DFT results

1. isolated neutral Ca–As atom pair, lowest electronic state found, interaction energy divided by the bare nuclear Coulomb repulsion: scalar-relativistic r2SCAN (remark: not checked against measurements) screening function (0.2 Å apart) 0.253, screening function (0.25 Å apart) 0.192, screening function (0.3 Å apart) 0.150, screening function (0.35 Å apart) 0.120, screening function (0.4 Å apart) 0.0985, screening function (0.45 Å apart) 0.0801
2. isolated neutral Cs–Pb atom pair, lowest electronic state found, interaction energy divided by the bare nuclear Coulomb repulsion: scalar-relativistic r2SCAN (remark: not checked against measurements; lacks spin-orbit coupling, which matters here) screening function (1.2 Å apart) 0.00317, screening function (1.3 Å apart) 0.00234, screening function (1.4 Å apart) 0.00175, screening function (1.5 Å apart) 0.00132, screening function (1.6 Å apart) 0.000995, screening function (1.8 Å apart) 0.000563
3. isolated neutral Al–Br atom pair, lowest electronic state found, interaction energy divided by the bare nuclear Coulomb repulsion: scalar-relativistic r2SCAN (remark: not checked against measurements) screening function (0.5 Å apart) 0.0717, screening function (0.6 Å apart) 0.0496, screening function (0.7 Å apart) 0.0337, screening function (0.8 Å apart) 0.0236, screening function (0.9 Å apart) 0.0172, screening function (1 Å apart) 0.0128
4. isolated neutral Fe–Pt atom pair, lowest electronic state found, interaction energy divided by the bare nuclear Coulomb repulsion: scalar-relativistic r2SCAN (remark: not checked against measurements) screening function (0.7 Å apart) 0.0175, screening function (0.8 Å apart) 0.0113, screening function (0.9 Å apart) 0.00745
5. isolated neutral Ba–La atom pair, lowest electronic state found, interaction energy divided by the bare nuclear Coulomb repulsion: scalar-relativistic r2SCAN (remark: not checked against measurements) screening function (0.35 Å apart) 0.0839, screening function (0.4 Å apart) 0.0660, screening function (0.45 Å apart) 0.0529, screening function (0.5 Å apart) 0.0417, screening function (0.6 Å apart) 0.0273, screening function (0.7 Å apart) 0.0193
6. isolated neutral Mg–Al atom pair, lowest electronic state found, interaction energy divided by the bare nuclear Coulomb repulsion: scalar-relativistic r2SCAN (remark: not checked against measurements) screening function (2.4 Å apart) -0.000175, screening function (2.6 Å apart) -0.000552
7. an isolated pair of neutral Y and I atoms, lowest electronic state found, the interaction energy over the bare nuclei's repulsion: scalar-relativistic r2SCAN (remark: not checked against measurements) screening function (2.4 Å apart) -0.000226
8. isolated neutral Ti–Xe atom pair, lowest electronic state found, interaction energy divided by the bare nuclear Coulomb repulsion: scalar-relativistic r2SCAN (remark: not checked against measurements; r2SCAN's free Ti atom has a configuration that isn't the lowest in CCSD(T)) screening function (1 Å apart) 0.0109, screening function (1.1 Å apart) 0.00811, screening function (1.2 Å apart) 0.00601, screening function (1.3 Å apart) 0.00456, screening function (1.4 Å apart) 0.00345, screening function (1.5 Å apart) 0.00261
9. isolated neutral As–Xe atom pair, lowest electronic state found, interaction energy divided by the bare nuclear Coulomb repulsion: scalar-relativistic r2SCAN (remark: not checked against measurements) screening function (3.5 Å apart) 1.08e-05, screening function (3.75 Å apart) 3.7e-06
10. an isolated pair of neutral Mg and Cu atoms, lowest electronic state found, the interaction energy over the bare nuclei's repulsion: scalar-relativistic r2SCAN (remark: not checked against measurements) screening function (0.15 Å apart) 0.348, screening function (0.2 Å apart) 0.266, screening function (0.25 Å apart) 0.212, screening function (0.3 Å apart) 0.167, screening function (0.35 Å apart) 0.131, screening function (0.4 Å apart) 0.104
11. isolated neutral Sc–Fe atom pair, lowest electronic state found, interaction energy divided by the bare nuclear Coulomb repulsion: scalar-relativistic r2SCAN (remark: not checked against measurements) screening function (0.5 Å apart) 0.0650, screening function (0.6 Å apart) 0.0404, screening function (0.7 Å apart) 0.0250, screening function (0.8 Å apart) 0.0158, screening function (0.9 Å apart) 0.0102, screening function (1 Å apart) 0.00654
12. isolated neutral Ar–Ca atom pair, lowest electronic state found, interaction energy divided by the bare nuclear Coulomb repulsion: scalar-relativistic r2SCAN (remark: not checked against measurements) screening function (3 Å apart) 0.000136, screening function (3.25 Å apart) 9.89e-05, screening function (3.5 Å apart) 6.99e-05, screening function (3.75 Å apart) 4.61e-05, screening function (4 Å apart) 2.75e-05
13. isolated neutral As–As atom pair, lowest electronic state found, interaction energy divided by the bare nuclear Coulomb repulsion: scalar-relativistic r2SCAN (remark: not checked against measurements) screening function (1.2 Å apart) 0.00353, screening function (1.3 Å apart) 0.00235, screening function (1.4 Å apart) 0.00148, screening function (1.5 Å apart) 0.000821, screening function (1.6 Å apart) 0.000342, screening function (1.8 Å apart) -0.000234
14. an isolated pair of neutral Ge and As atoms, lowest electronic state found, the interaction energy over the bare nuclei's repulsion: scalar-relativistic r2SCAN (remark: not checked against measurements) screening function (0.25 Å apart) 0.176, screening function (0.3 Å apart) 0.138, screening function (0.35 Å apart) 0.107, screening function (0.4 Å apart) 0.0842, screening function (0.45 Å apart) 0.0680, screening function (0.5 Å apart) 0.0550
15. an isolated pair of neutral H and V atoms, lowest electronic state found, the interaction energy over the bare nuclei's repulsion: scalar-relativistic r2SCAN (remark: not checked against measurements; r2SCAN's free V atom has a configuration that isn't the lowest in CCSD(T)) screening function (0.8 Å apart) 0.0312, screening function (0.9 Å apart) 0.0199, screening function (1 Å apart) 0.0111, screening function (1.1 Å apart) 0.00408, screening function (1.2 Å apart) -0.00142, screening function (1.3 Å apart) -0.00567
16. isolated neutral He–Pb atom pair, lowest electronic state found, interaction energy divided by the bare nuclear Coulomb repulsion: scalar-relativistic r2SCAN (remark: not checked against measurements) screening function (0.35 Å apart) 0.113, screening function (0.4 Å apart) 0.0918, screening function (0.45 Å apart) 0.0749, screening function (0.5 Å apart) 0.0617
17. an isolated pair of neutral Li and Fe atoms, lowest electronic state found, the interaction energy over the bare nuclei's repulsion: scalar-relativistic r2SCAN (remark: not checked against measurements) screening function (0.7 Å apart) 0.0386, screening function (0.8 Å apart) 0.0261, screening function (0.9 Å apart) 0.0175, screening function (1 Å apart) 0.0121, screening function (1.1 Å apart) 0.00841, screening function (1.2 Å apart) 0.00587
18. isolated neutral Ga–Sr atom pair, lowest electronic state found, interaction energy divided by the bare nuclear Coulomb repulsion: scalar-relativistic r2SCAN (remark: not checked against measurements) screening function (0.25 Å apart) 0.175, screening function (0.3 Å apart) 0.135, screening function (0.35 Å apart) 0.106, screening function (0.4 Å apart) 0.0844, screening function (0.45 Å apart) 0.0677, screening function (0.5 Å apart) 0.0551
19. an isolated pair of neutral K and Ca atoms, lowest electronic state found, the interaction energy over the bare nuclei's repulsion: scalar-relativistic r2SCAN (remark: not checked against measurements) screening function (3 Å apart) 0.000270, screening function (3.25 Å apart) 0.000118, screening function (3.5 Å apart) -4.13e-05, screening function (3.75 Å apart) -0.000143
20. isolated neutral Xe–La atom pair, lowest electronic state found, interaction energy divided by the bare nuclear Coulomb repulsion: scalar-relativistic r2SCAN (remark: not checked against measurements; r2SCAN's free La atom has a configuration that isn't the lowest in CCSD(T)) screening function (1.2 Å apart) 0.00462, screening function (1.3 Å apart) 0.00362, screening function (1.4 Å apart) 0.00284, screening function (1.5 Å apart) 0.00221, screening function (1.6 Å apart) 0.00171, screening function (1.8 Å apart) 0.000998
21. isolated neutral Sr–In atom pair, lowest electronic state found, interaction energy divided by the bare nuclear Coulomb repulsion: scalar-relativistic r2SCAN (remark: not checked against measurements) screening function (0.3 Å apart) 0.123, screening function (0.35 Å apart) 0.0981, screening function (0.4 Å apart) 0.0784, screening function (0.45 Å apart) 0.0623, screening function (0.5 Å apart) 0.0506, screening function (0.6 Å apart) 0.0349
22. isolated neutral N–Ga atom pair, lowest electronic state found, interaction energy divided by the bare nuclear Coulomb repulsion: scalar-relativistic r2SCAN (remark: not checked against measurements) screening function (0.4 Å apart) 0.110, screening function (0.45 Å apart) 0.0868, screening function (0.5 Å apart) 0.0689, screening function (0.6 Å apart) 0.0448, screening function (0.7 Å apart) 0.0302, screening function (0.8 Å apart) 0.0207
23. isolated neutral He–Au atom pair, lowest electronic state found, interaction energy divided by the bare nuclear Coulomb repulsion: scalar-relativistic r2SCAN (remark: not checked against measurements) screening function (0.1 Å apart) 0.423, screening function (0.125 Å apart) 0.360, screening function (0.15 Å apart) 0.308, screening function (0.2 Å apart) 0.227, screening function (0.25 Å apart) 0.174, screening function (0.3 Å apart) 0.138
24. isolated neutral S–Fe atom pair, lowest electronic state found, interaction energy divided by the bare nuclear Coulomb repulsion: scalar-relativistic r2SCAN (remark: not checked against measurements) screening function (1.1 Å apart) 0.00636, screening function (1.2 Å apart) 0.00419, screening function (1.3 Å apart) 0.00258, screening function (1.4 Å apart) 0.00136, screening function (1.5 Å apart) 0.000432, screening function (1.6 Å apart) -0.000246
25. isolated neutral N–Pb atom pair, lowest electronic state found, interaction energy divided by the bare nuclear Coulomb repulsion: scalar-relativistic r2SCAN (remark: not checked against measurements) screening function (0.5 Å apart) 0.0560, screening function (0.6 Å apart) 0.0377, screening function (0.7 Å apart) 0.0257
26. an isolated pair of neutral Ca and Ni atoms, lowest electronic state found, the interaction energy over the bare nuclei's repulsion: scalar-relativistic r2SCAN (remark: not checked against measurements) screening function (0.5 Å apart) 0.0649, screening function (0.6 Å apart) 0.0405, screening function (0.7 Å apart) 0.0255, screening function (0.8 Å apart) 0.0167, screening function (0.9 Å apart) 0.0112, screening function (1 Å apart) 0.00757
27. isolated neutral Ca–Rb atom pair, lowest electronic state found, interaction energy divided by the bare nuclear Coulomb repulsion: scalar-relativistic r2SCAN (remark: not checked against measurements) screening function (1.2 Å apart) 0.00782, screening function (1.3 Å apart) 0.00600, screening function (1.4 Å apart) 0.00465, screening function (1.5 Å apart) 0.00362, screening function (1.6 Å apart) 0.00282, screening function (1.8 Å apart) 0.00173
28. isolated neutral Na–Pd atom pair, lowest electronic state found, interaction energy divided by the bare nuclear Coulomb repulsion: scalar-relativistic r2SCAN (remark: not checked against measurements) screening function (1.1 Å apart) 0.00807, screening function (1.2 Å apart) 0.00552, screening function (1.3 Å apart) 0.00373, screening function (1.4 Å apart) 0.00249, screening function (1.5 Å apart) 0.00164, screening function (1.6 Å apart) 0.00106
29. isolated neutral S–Zn atom pair, lowest electronic state found, interaction energy divided by the bare nuclear Coulomb repulsion: scalar-relativistic r2SCAN (remark: not checked against measurements) screening function (0.5 Å apart) 0.0674, screening function (0.6 Å apart) 0.0452, screening function (0.7 Å apart) 0.0291, screening function (0.8 Å apart) 0.0192, screening function (0.9 Å apart) 0.0131, screening function (1 Å apart) 0.00914
30. isolated neutral Na–Ba atom pair, lowest electronic state found, interaction energy divided by the bare nuclear Coulomb repulsion: scalar-relativistic r2SCAN (remark: not checked against measurements) screening function (1.1 Å apart) 0.00928, screening function (1.2 Å apart) 0.00723, screening function (1.3 Å apart) 0.00571, screening function (1.4 Å apart) 0.00452, screening function (1.5 Å apart) 0.00356, screening function (1.6 Å apart) 0.00277
31. isolated neutral C–Fe atom pair, lowest electronic state found, interaction energy divided by the bare nuclear Coulomb repulsion: scalar-relativistic r2SCAN (remark: not checked against measurements) screening function (0.35 Å apart) 0.140, screening function (0.4 Å apart) 0.114, screening function (0.45 Å apart) 0.0937, screening function (0.5 Å apart) 0.0757, screening function (0.6 Å apart) 0.0479, screening function (0.7 Å apart) 0.0293
32. an isolated pair of neutral Cu and Cs atoms, lowest electronic state found, the interaction energy over the bare nuclei's repulsion: scalar-relativistic r2SCAN (remark: not checked against measurements; the basis may hold a barely bound electron too tightly) screening function (0.4 Å apart) 0.0787